| Formula | Space group | Method | Remark | K0 [GPa] |
|---|---|---|---|---|
| CdHg2ZnTe2S2 | Amm2 | PBEsol | - | 51 |
| NiZnAl | Pmmm | SevenNet-0 (machine-learned potential) | doubtful: it relaxed to a cell whose proportions differ from the given one's by over 8% | 99 |